Computed values

Task: estimate the r²SCAN ΔSCF on r²SCAN+rVV10 geometries result for a surface Si atom (bonded to 3 Si, and to N of the adsorbate; 1.4 Å below the adsorbate-free surface's top heavy atom) beside reacted ZrCp(NMe2)3 (split into C9H17FN2Zr (with F from the slab, on F) and C2H6N (on Si)) on F-covered Si(100)-p(2×1) with all dimers doubly occupied (one F per dimer Si) (surface concentration Γ = 0.85 nm⁻²) (remark: its lab check passed, but had no case like this; other products may be lower; less sure, as electrons probably drifted into a level that the hole pulls down).
Answer: binding energy E$_{b}$ of the silicon 2p3/2 level with respect to the vacuum level of the surface without adsorbates (calibrated to one measured line) 106.04 eV, ΔE$_{B}$(Si 2p3/2) relative to the substrate line 0.50 eV and final-state (screening) contribution to the Si 2p3/2 binding energy shift from the substrate line 0.37 eV